First-principles data

With HSE12s, we obtain for the (010) surface of Hf4NbC2N3 (Cm) (4.5 Å film) a work function φ of 2.46 eV.
Calculations on a neutral In interstitial (Inᵢ) in La₁₂Y₃In (P4/mmm) (32 atoms per supercell) with EV93 yield a density of states within about 0.4 eV of the Fermi energy of 1.383 states/eV per atom.